Computed values

free pair of neutral arsenic and lanthanum atoms, lowest electronic state found, relative to the separate atoms; scalar-relativistic r2SCAN (remark: not checked against measurements); pair interaction energy at an interatomic distance of 0.3 Å: 10814.5 eV; pair interaction energy at an interatomic distance of 0.35 Å: 7340.4 eV; pair interaction energy at an interatomic distance of 0.4 Å: 5047.9 eV; pair interaction energy at an interatomic distance of 0.45 Å: 3551.7 eV; pair interaction energy at an interatomic distance of 0.5 Å: 2588.2 eV; pair interaction energy at an interatomic distance of 0.6 Å: 1472.6 eV
free pair of neutral boron and indium atoms, lowest electronic state found, relative to the separate atoms; scalar-relativistic MP2 (remark: not checked against measurements); pair interaction energy at an interatomic distance of 0.4 Å: 970.5 eV; pair interaction energy at an interatomic distance of 0.45 Å: 717.6 eV; pair interaction energy at an interatomic distance of 0.5 Å: 543.1 eV; pair interaction energy at an interatomic distance of 0.6 Å: 314.0 eV; pair interaction energy at an interatomic distance of 0.7 Å: 182.9 eV; pair interaction energy at an interatomic distance of 0.8 Å: 109.9 eV
free pair of neutral silicon and lutetium atoms, lowest electronic state found, relative to the separate atoms; scalar-relativistic PBE0 (remark: not checked against measurements); pair interaction energy at an interatomic distance of 1.2 Å: 48.17 eV; pair interaction energy at an interatomic distance of 1.3 Å: 30.95 eV; pair interaction energy at an interatomic distance of 1.4 Å: 19.93 eV; pair interaction energy at an interatomic distance of 1.5 Å: 12.76 eV; pair interaction energy at an interatomic distance of 1.6 Å: 7.996 eV; pair interaction energy at an interatomic distance of 1.8 Å: 2.485 eV
free pair of neutral cobalt and selenium atoms, lowest electronic state found, relative to the separate atoms; scalar-relativistic CCSD(T) (remark: not checked against measurements; less sure, as one determinant describes the pair poorly); pair interaction energy at an interatomic distance of 0.9 Å: 167.5 eV; pair interaction energy at an interatomic distance of 1.8 Å: -1.406 eV; pair interaction energy at an interatomic distance of 2 Å: -2.554 eV
an isolated pair of neutral Fe and Cd atoms, lowest electronic state found, relative to the separate atoms; scalar-relativistic LDA (remark: not checked against measurements); pair interaction energy at an interatomic distance of 2.2 Å: -0.262 eV; pair interaction energy at an interatomic distance of 2.4 Å: -0.607 eV; pair interaction energy at an interatomic distance of 2.6 Å: -0.686 eV
an isolated pair of neutral Ne and Ir atoms, lowest electronic state found, relative to the separate atoms; scalar-relativistic Hartree-Fock (remark: not checked against measurements; lacks spin-orbit coupling, which matters here); pair interaction energy at an interatomic distance of 0.9 Å: 135.5 eV; pair interaction energy at an interatomic distance of 1 Å: 86.71 eV; pair interaction energy at an interatomic distance of 1.1 Å: 55.48 eV; pair interaction energy at an interatomic distance of 1.2 Å: 35.42 eV; pair interaction energy at an interatomic distance of 1.3 Å: 22.83 eV; pair interaction energy at an interatomic distance of 1.4 Å: 15.03 eV
an isolated pair of neutral B and Ne atoms, lowest electronic state found, relative to the separate atoms; scalar-relativistic ωB97M-V (remark: not checked against measurements); pair interaction energy at an interatomic distance of 0.6 Å: 87.46 eV; pair interaction energy at an interatomic distance of 0.7 Å: 48.76 eV; pair interaction energy at an interatomic distance of 0.8 Å: 27.88 eV; pair interaction energy at an interatomic distance of 0.9 Å: 16.52 eV; pair interaction energy at an interatomic distance of 1 Å: 10.24 eV; pair interaction energy at an interatomic distance of 1.1 Å: 6.688 eV
an isolated pair of neutral Ru and Pb atoms, lowest electronic state found, relative to the separate atoms; scalar-relativistic MP2 (remark: not checked against measurements; lacks spin-orbit coupling, which matters here; far from CCSD(T), as second order isn't enough); pair interaction energy at an interatomic distance of 1.8 Å: 5.660 eV; pair interaction energy at an interatomic distance of 2 Å: -0.727 eV